With r²SCAN + SOC, we obtain for free carriers (electrons) in monoclinic As₂Ba₂Ge in P2₁/c, #14 (remark: The undoped crystal's own electrons and holes change the coefficient by 10 μV/K or more up to 10¹⁸ per cm³ at 600 K and up to 10¹⁹ at 900 K, and the second set's often at heavier doping and lower temperature too. Those values hang on the gap, and on giving electrons and holes the same relaxation time. r2SCAN usually makes a gap too narrow. HSE06 gives these bands a gap of 0.91 eV) a S at carrier concentration 1e+18 cm⁻³ and T = 300 K of -558 uV/K, a S at carrier concentration 1e+19 cm⁻³ and T = 300 K of -361 uV/K, a S at carrier concentration 1e+20 cm⁻³ and T = 300 K of -170 uV/K and a S at carrier concentration 1e+21 cm⁻³ and T = 300 K of -31 uV/K.
With HSE06 + SOC, we obtain for holes in Ag3AsS4 in P-43n a S at carrier concentration 1e+18 cm⁻³ and T = 300 K of 646 uV/K, a S at carrier concentration 1e+19 cm⁻³ and T = 300 K of 449 uV/K, a S at carrier concentration 1e+20 cm⁻³ and T = 300 K of 256 uV/K and a S at carrier concentration 1e+21 cm⁻³ and T = 300 K of 94 uV/K.